First-principles data

a-Al₂O₃ (7.2 OH/nm²), (cyclopentadienyl)trimethoxohafnium adsorbed, 1.11 nm² supercell, gas pressure 10 Pa
functional: transition-state theory on r2SCAN+rVV10
remark: not checked against measurements; one patch of a glass that a learned potential made; the slab has a lower form
log10 θeq of the intact molecule at 250 °C, neglecting reactions: -0.5